- Ta-W compound TaW₂ in P6₃/mmc, no. 194: HSE06 formation energy 0.08 eV per atom
- BaH2Cu3V2O10 in C2/m, P substituting for O (site 1 of 4), 1 in 20: optB88-vdW (remark: not the ground state; doubtful: it includes the strain energy of another functional's geometry) energy of substitution 3.65 eV
- manganese platinum germanide MnPt₇Ge₂ in I4/mmm, no. 139, (100) surface plane, 3.9-Å-thick slab: HSE06 magnetic moment 0.50 μB per atom
- Mn-Ru-Ir compound MnRuIr₄ in P2/m, no. 10: PBEsol calculated density 18.98 g/cm³, nearest-neighbor distance averaged over all atoms 2.615 Å, lattice constant a 4.623 Å, lattice constant b 2.678 Å, unit cell dimension c 6.538 Å, interaxial angle β in the conventional cell 90.26 °
- vacancy-ordered double perovskite Rb₂TeI₆ in P4/mnc, no. 128, neutral I-on-Te antisite, 36-atom supercell: r²SCAN average outward relaxation of the first-neighbor shell around the defect 0.113 Å, greatest distance moved by any host atom 0.369 Å
- ZrCoPt2 in P4/mmm, neutral Zr vacancy, 32-atom cell: r²SCAN average outward relaxation of the first-neighbor shell around the defect -0.058 Å, greatest distance moved by any host atom 0.076 Å
- sodium lithium rhenium iodide NaLiReI₆ in P312, no. 149: LDA (remark: not the ground state) max. atomic spin moment m_s 2.030 Bohr magnetons
- ordered W₀.₄Mo₀.₆Se₂ in Cm, no. 8, two-dimensional (2D) nanosheet, layer count 2: r2SCAN+D3(BJ) CBM effective mass 0.48 m_e
- RhAuSn2 in P-3m1: LDA N(E) within ~0.2 eV of E_F 0.449 states/eV per atom, average Fermi velocity 8.038 10⁵ m/s
- lanthanum cobalt nickel oxide La₂CoNiO₆ in R3̄, no. 148, (112̄0) surface plane, 10.9-Å-thick slab: vdW-DF-cx (remark: doubtful: it includes the strain energy of another functional's geometry) surface formation energy 1.50 J m⁻²
- BaPtAs2O8 in C2/m, Sn substituting for As, 1 in 6: r²SCAN theoretical width of the largest electronic gap close to E_F 1.699 eV, theoretical HOMO-LUMO energy gap ΔE_HL 0.184 eV
- ScInCr2O8 in P-3m1: r2SCANh median ħω of optical transitions 6.417 eV
- B1 Ba1 Li1 O3 in P2₁/c, no. 14, Zn at the B position, site fraction 1/8: optB86b-vdW theoretical width of the largest electronic gap close to E_F 4.174 eV, theoretical HOMO-LUMO energy gap ΔE_HL 0.092 eV
- Ta-Fe-Pt compound TaFePt₂ in I4/mmm, no. 139, (100) surface plane, 5.7-Å-thick slab: HISS N(E) within ~0.2 eV of E_F 0.378 states/eV per atom, spin polarization near the Fermi level 6.27 %, max. atomic spin moment m_s 3.643 Bohr magnetons
- stannite Cu₂ZnSnS₄, Ta at the Zn position, site fraction 1/4: r²SCAN energy of substitution 1.28 eV
- Zr-Ta-Ir-Ga compound ZrTa₂Ir₂Ga₂ in R3̄m, no. 166, (101̄1) surface plane, 3.7-Å-thick slab: r2SCAN+SOC work function 4.64 eV
- ordered Ba₂.₅Sr₂.₅Mg in C2/m, no. 12, Na at the Sr position (13-fold site), site fraction 1/15: r2SCAN+rVV10+SOC N(E) within ~0.4 eV of E_F 1.307 states/eV per atom
- RhIn2 in I4/mcm, (101) surface, 8.6 Å film: PBEsol (remark: doubtful: the cells may differ in a second way, such as a distortion that only some of them made, so their differences needn't come from the stated change) N(E) within ~0.2 eV of E_F 0.691 states/eV per atom
- ordered Sn₀.₅Si₀.₅O₂ in P6₃, no. 173: SevenNet-0 (machine-learned potential) formation energy -2.08 eV per atom
- scandium indium sulfide ScInS₂ in P6₃/mmc, no. 194, (112̄0) surface plane, 9.2-Å-thick slab: HSE06 CBM depth below vacuum 2.68 eV
- ordered GaSe₀.₇₅S₀.₂₅ in C2/m, no. 12, neutral Se vacancy defect (site 2 of 3), 32-atom supercell: r2SCAN+D3(BJ) average outward relaxation of the first-neighbor shell around the defect -0.105 Å, greatest distance moved by any host atom 0.480 Å
- ordered Hf₀.₇₅Ti₀.₂₅Se₂ in P2/m, no. 10: HSE06+D3 theoretical energy band gap 0.73 eV
- Ni-Zn compound Ni₃Zn₄ in P6₃/m, no. 176, neutral C in an interstitial position, 28-atom host supercell, Ni-rich regime: SevenNet-l3i5 (machine-learned potential) formation enthalpy 1.90 eV
- two-layer pseudowollastonite (CaSiO₃), Y at the Ca position (site 2 of 2), site fraction 1/6: HSE06 theoretical width of the largest electronic gap close to E_F 6.126 eV, theoretical HOMO-LUMO energy gap ΔE_HL 0.000 eV